First-principles data

With GGA-PBE, we obtain for a sheet of SnSe (-1% biaxial strain in its plane) (remark: doubtful: the k-points may have missed a band edge, or a crossing of bands) an ionization energy of 3.99 eV.

Calculations on cubic lanthanum aluminate in Pm-3m, No. 221 (+2% (001) biaxial strain) with optB86b-vdW yield a minimum optical phonon frequency ω_min at the Γ point (imaginary modes negative) of 130.2 cm^-1.